Simulation summary

crystal; space group; case; method; remark; result
SrTiO3 (perovskite, 8 f.u. cell, 4 Ca in place of Sr); -; one quasi-random cell, (001) film at 0% biaxial strain, space group Pm; HSE06 on r2SCAN+rVV10 geometries; "not checked against measurements; for one orientation of the dopants"; calculated band gap 3.6 eV
low-density non-crystalline InGaZnO4 (mass density 5.24 g/cm³); -; "O atom (neighbours Ga at 1.84 Å (which has 4 O), Ga at 1.96 Å (5 O), In at 2.11 Å (5 O); 2.43 Å from the defect) at an O vacancy (charge +2; the missing O was bonded to 1 In, 1 Ga and 1 Zn; nearest metals In at 2.5 Å, Zn at 2.7 Å, Ga at 2.8 Å, Zn at 3.0 Å and In at 3.1 Å)"; LAK with a full core hole on r2SCAN geometries; "such values missed their lab check; a learned potential made the glass"; "shift of the onset of the O K-edge absorption (relative to the same atom without the defect) -0.29 eV; shift of the centroid of the O K-edge absorption (relative to the same atom without the defect) -0.09 eV"
non-crystalline HfO2; -; reaction Hf-O + NH3 → Hf-NH2 + H-O of one molecule with one Hf-O bond, at one 3.55 Å bond picked for a low transition state, with the attacked Hf bonded to 6 O, and the leaving O to 3 Hf at angles of 85°, 95° and 126° to the bond, with the molecule beside it, before it reacts; r2SCAN+rVV10; "a learned potential made the glass; other bonds change too"; "Bader charge of the attacked Hf 2.63 e; Bader charge of the leaving O -1.34 e; Bader charge of the molecule's N -1.44 e; Bader charge of the transferred H 0.53 e"
wurtzite AlN; P63mc; Hf on Al's site next to a vacancy of Al, in the lowest form on its migration path; r2SCAN meta-GGA; "a rival form or path lies close; not checked against measurements"; "relaxation volume (charge -2, Fermi level at the valence band top) 9.9 Å³; relaxation volume (charge -2, Fermi level at the conduction band bottom) -3.6 Å³"
monoclinic (P21/c) ZrO2 with La on 12.5% of the cation sites and compensating vacancies on 3.12% of the O sites, with the dopants filling adjacent cation planes in turn, normal to the polar phase's a axis; -; Zr28La4O62 supercell, zero stress; r2SCAN+rVV10; "not checked against measurements; a more distorted form of the stress-free polar phase is lower"; energy relative to the polar Pca21 phase -14.3 meV per formula unit
silicon (100)-(2×1) with a single hydrogen on each dimer atom; -; etch step (*Si)2(*SiH)SiH + Cl2(g) → (*Si)(*SiH)SiHCl + *SiCl (Cl2 breaking the Si-Si back bond), surface unit cell of 1.18 nm²; r2SCAN+rVV10; "other bonds change too; the saddle covers only part of the step"; "zero-point correction to the activation barrier (from the adsorbed state) -0.02 eV; zero-point correction to the transition-state energy (relative to the separated reactants) -0.01 eV"
hydroxylated hexagonal La2O3(0001) (10.0 OH nm⁻²); -; reaction O-H* + Hf(NMe2)4 → O-Hf(NMe2)3* + HNMe2 (first ligand exchange), surface cell area 1.20 nm²; r2SCAN+rVV10; -; length of the new Hf-O bond in the product 2.12 Å
cleavage of the Si–Ge bond by aqueous HF2⁻ in the SiH(OH)2-GeH3 cluster model of SiGe; -; with 3 extra explicit water molecules and 1 M etchant, via an associative route; B3LYP-D4/C-PCM; "this method missed its lab check; ωB97M-V's barriers for Ge and SiGe are far above those from measured etch rates"; Gibbs energy rise at 25 °C (between the two points that set ωB97M-V's barrier) 55.1 kJ/mol
α-cristobalite SiO2(101) surface with 4.9 single silanol groups per nm²; -; F atom (bonded to Al) of intact adsorbed AlF3, θ = 0.61 nm⁻²; HSE06 ΔSCF on r2SCAN+rVV10 geometries; not checked against measurements; core-level F 1s binding-energy shift (relative to F bonded to Al in gaseous AlF3) -2.04 eV
monoclinic (P21/c) ZrO2 with Sn on 6.25% of the cation sites and uncompensated vacancies on 1.56% of the O sites; -; stress-free, one quasi-random Zr30Sn2O63 cell; HSE06 on r2SCAN+rVV10 geometries; not checked against measurements; energy relative to the polar Pca21 phase -48.0 meV per formula unit
polar orthorhombic (Pca21) ZrO2 with Al on 6.25% of the cation sites, compensating vacancies on 1.56% of the O sites and uncompensated vacancies on 3.12% of the O sites; -; stress-free, one quasi-random Zr30Al2O61 cell, uniform polarization reversal with oxygen crossing the cation planes, through Pbcm; DFT-LDA; "the same calculation in r2SCAN+rVV10 missed its lab check; real films switch at far lower fields"; "intrinsic coercive field from the path's steepest slope (forward) 16.2 MV/cm; intrinsic coercive field from the path's steepest slope (backward) 12.6 MV/cm"
gas-phase reaction Se(SiMe3)2 + H2O → Se(SiMe3)(OH) + SiHMe3; -; -; ωB97M(2)//PBE0-D3(BJ); "not checked against measurements; the barrier from the reactants' complex may be much higher"; activation enthalpy at 298 K (one step, from separated reactants) 402.5 kJ/mol
beta-Si3N4; -; C at an interstitial site, charge 0, spin 1, about Cs symmetry, nucleus: N with 3 Si at 1.72 to 1.74 Å, 4.03 Å from the atom with the most spin, mean of 2 alike; r2SCAN on HSE06 geometries; in a test radical the isotropic part was over 25% off the all-electron value; "isotropic ¹⁴N hyperfine coupling a 1.45 MHz; axial ¹⁴N hyperfine coupling b (A∥ = a + 2b) 0.48 MHz"
gaseous Ti(C5H4Me)2Cl2; -; from the crystal with space group Pnma, 4 formula units per primitive cell, hypothetical packing copied from the Hf analogue; r2SCAN on an unrelaxed geometry taken from a crystal; -; energy of the S = 1 state relative to the S = 0 state 188 kJ/mol
substitutional Br impurity at a lattice site 2.2 Å beneath the (110) surface of Nb; -; -; BEEF-vdW on rescaled rev-vdW-DF2 geometries; the same calculation in rev-vdW-DF2 missed its lab check on pure metals; "substitution energy (Br taken from gaseous HBr minus ½ H2, Nb returned to solid Nb) 2.41 eV; segregation energy (from the like site 4.6 Å deep, negative if this site is favored) 0.54 eV"
GaAs; -; P substitutional on Ga, neutral charge state; HSE06 hybrid DFT; "from a small supercell, whose images affect the defect strongly; the force constants are rough"; on-site force constant of P (in any direction) 7.7 eV/Å²
MoCl5 on Ir(111) precovered with 0.25 ML O in fcc sites, (2×2) cell; -; molecular adsorbate, areal density 0.98 nm⁻²; r2SCAN+rVV10; "not checked against measurements; at best metastable, as a reacted form is lower in r2SCAN+rVV10; a bond of the surface opens"; adsorption energy (negative if bound) -3.32 eV
the gas-phase reaction IrH(PF3)4 → IrH(PF3)3 + PF3; -; -; a collision-limit estimate on ωB97M(2)//PBE0-D3(BJ) with Lindemann falloff; not checked against measurements; log10 of an upper bound on the rate constant in s⁻¹ (300 °C, in 100 Pa of N2) 4.5
an O vacancy near the interface of amorphous HfO2 on amorphous In3GaZn2O8; -; 1.4 Å into the amorphous HfO2 from interface 2, total charge +2, reaction: H in the O vacancy + H on a nearby anion → the vacancy + H2; HSE06 hybrid DFT; "one path at one site in one model; the H2 is bound to the site; an end point may not be fully relaxed; may include a change elsewhere in the stack; not checked against measurements"; reverse barrier 0.33 eV
clean TiN(100) with adsorbed SiH2I2; -; molecular adsorbate, areal density 0.86 nm⁻²; r2SCAN+rVV10; partly dissociated, with a bond stretched by over 18%; "deformation energy of the surface 0.66 eV; deformation energy of the adsorbate 3.16 eV; interaction energy of the deformed adsorbate and surface -6.40 eV; nonlocal dispersion term of the adsorption energy -0.52 eV; zero-point energy change on adsorption -0.03 eV; highest harmonic wavenumber of the adsorbate 2171 cm-1"
Si0.25Ge0.75(001)-(2×1) with H background coverage around the reaction site; -; reaction Cl* + H* → HCl(g) (recombinative desorption) at the two atoms of one dimer (Si-Cl and Si-H), surface cell area 2.51 nm²; transition-state theory on HSE06-D3(BJ)//r2SCAN+rVV10; "r2SCAN+rVV10 missed its lab check on barriers; one random arrangement of the alloy; the products lie above the transition state"; "log10 of the rate constant of crossing the barrier in s⁻¹ (300 °C) -9.2; log10 of the rate constant of crossing the barrier in s⁻¹ (400 °C) -5.7; log10 of the rate constant of crossing the barrier in s⁻¹ (500 °C) -3.2"
amorphous ternary oxide containing indium and gallium in a mole ratio of 3 to 1; -; "O atom (bonded to 2 In and 1 Ga; 3.00 Å from the defect) at an O vacancy holding one H (charge -1; as H on metal; the missing O was bonded to 1 In and 2 Ga; nearest metals Ga at 1.8 Å, In at 2.0 Å, Ga at 2.7 Å, Ga at 3.0 Å and Ga at 3.5 Å)"; HSE06 on r2SCAN geometries; "such values missed their lab check; a learned potential made the glass; it may ionize in a larger cell; metals trap two of the electrons, and in HSE06 such forms are almost never as stable as charge +1; the sign means little, as η is near 1"; quadrupole coupling C_Q of ¹⁷O 3.27 MHz
tetragonal (P42/nmc) ZrO2 with Ce on 18.8% of the cation sites; -; stress-free, one quasi-random Zr26Ce6O64 cell; r2SCAN+rVV10; not checked against measurements; mean optical permittivity 5.48
gaseous SiH2(CO); -; name: carbonyldihydridosilicon; ωB97X-D3(BJ); -; "Hirshfeld charge on the Si atom 0.04 e; Hirshfeld charge on each H atom -0.07 e; Hirshfeld charge on the carbonyl ligand 0.10 e"
clean RuAl(110) surface; -; "C atom (bonded to F and 2 C, and to Ru of the surface; one of 2 alike) of intact adsorbed hexafluorobutadiene, θ = 1.00 nm⁻²"; PBEsol ΔSCF on r2SCAN+rVV10 geometries; "not checked against measurements; at best metastable, as a reacted form is lower"; core-level C 1s binding-energy shift (relative to C bonded to 2 C and F in gaseous C4F6, after adding the adsorbate-free surface's work function) -3.18 eV
clean Cu(111); -; "reaction [C6H6N]* + HfCpCl3 → Cl* + [C6H6N]Hf(C5H5)Cl2 (HfCpCl3 = trichloro(cyclopentadienyl)hafnium) at a full inhibitor layer of aniline (bound by aniline → C6H6N* + ½ H2; 5.4 per nm²), 1.48 nm² surface unit cell"; rev-vdW-DF2//r2SCAN+rVV10; "not checked against measurements; a surface atom is drawn up, over an unknown barrier; an inhibitor lifts off the surface, over an unknown barrier; from a constrained structure, not a true saddle; includes a rearrangement of the surface; the top may be a constrained point on the way into the layer; the true top may be higher"; "transition-state energy (relative to the separated reactants) 1.06 eV; activation barrier (from the adsorbed state) 1.48 eV"
polar orthorhombic (Pca21) Hf0.5Zr0.5O2 with Ga on 6.25% of the cation sites and Ta on 6.25% of the cation sites; -; stress-free, one quasi-random Hf14Zr14Ga2Ta2O64 cell, single domain, axis 1 the long one and 3 along the polarization as counted from fluorite; r2SCAN+rVV10; not checked against measurements; "piezoelectric constant d33 -2.2 pm/V; piezoelectric constant d31 -5.3 pm/V; piezoelectric constant d32 -2.3 pm/V; piezoelectric constant d15 -4.3 pm/V; piezoelectric constant d24 9.1 pm/V; piezoelectric constant d33,f of a clamped film (along c) -4.30 pm/V"
gas-phase reaction SiHCl2I⁻ → SiHCl2⁻ + I; -; -; ωB97M-V//ωB97X-D3(BJ); not checked against measurements; dissociation energy at 0 K 1.62 eV
gaseous triethoxyborane (B(OEt)3); -; "O atom (bonded to B and C; one of 3 alike), gas phase, single molecule"; r2SCAN ΔSCF on r2SCAN+rVV10 geometries; -; "core-level O 1s binding energy (from the vacuum level, calibrated to one measured line) 537.93 eV; core-level O 1s binding-energy shift (relative to O bonded to 2 H in gaseous H2O) -1.97 eV; initial-state part of the O 1s shift (relative to O bonded to 2 H in gaseous H2O) -0.21 eV; final-state (screening) part of the O 1s shift (relative to O bonded to 2 H in gaseous H2O) -1.76 eV"
InP; -; vacant P site, charge 0, spin 1/2, about D2d symmetry, nucleus: P with 4 In at 2.55 to 2.57 Å, 2.57 Å from the atom with the most spin, mean of 8 alike; r2SCAN on HSE06 geometries; "this charge is never the stable one; a mean over unlike nuclei or directions"; net spin on the atom (in its Voronoi cell) 0.042 electrons
isolated Ga⁰–Ru⁰ atom pair; -; putative electronic ground state; scalar-relativistic r2SCAN; -; energy of the next electron configuration found above the lowest (2.2 Å apart) 0.09 eV
cubic Y2O3; Ia-3; As on O's site; r2SCAN with HSE06 band edges; "the host's gap may be too narrow; this method missed its lab check"; "transition level above valence band (+1/-1) 3.41 eV; transition level below conduction band (+1/-1) 2.25 eV"